Compound  Symmetry  Functional  Remark  Result
IrRu₃Zr₂Si₂Ge  Amm2, #38  BEEF-vdW  -  computed band gap 0.00 eV
Cd₃SSe₂  P3m1, #156  DFT-HSE06  doubtful: it includes the strain energy of another functional's geometry  energy of formation -0.75 eV per atom